PBEsol gives the point defect V_W⁰ in tungstenite (tungsten disulfide) (space group P6_3/mmc, hexagonal) (supercell size: 24 atoms, chemical potential limit: W-rich) (remark: doubtful: it includes the strain energy of another functional's geometry) an E_f of 6.5 eV.
EAM (force field) predicts that the (001) face of monoclinic TaW2Mo (space group C2/c, monoclinic) (thickness t = 4.5 Å) has a surface formation energy of 2.3 J m⁻².
r2SCAN gives the (100) face of monoclinic sodium nickel oxide (thickness t = 10.0 Å) a net magnetic moment μ of 0.3 μB per atom.
PET-OMAD-S (machine-learned potential) predicts that the (11-20) face of rhombohedral Ga2NAs (space group R3m, rhombohedral) (thickness t = 5.4 Å) has a surface formation energy of 0.5 J m⁻².